DFT results

Rh2ScYTe2 (space group #115) by PBEsol+DMFT → long-time d-shell moment in the paramagnet (maximum over sites) 0.020 Bohr magnetons, largest instantaneous d-shell moment m_inst 1.101 Bohr magnetons
Ru2La3Ge3 (space group #12) by PBEsol+DMFT → long-time d-shell moment in the paramagnet (maximum over sites) 0.054 Bohr magnetons, largest instantaneous d-shell moment m_inst 1.474 Bohr magnetons, m*/m_band 1.056
BiCoO (space group #166) by PBEsol+DMFT → long-time d-shell moment in the paramagnet (maximum over sites) 2.795 Bohr magnetons, largest instantaneous d-shell moment m_inst 2.849 Bohr magnetons
CuGa4MnSe8 (space group R3m) by PBEsol+DMFT → long-time d-shell moment in the paramagnet (maximum over sites) 3.784 Bohr magnetons, largest instantaneous d-shell moment m_inst 3.926 Bohr magnetons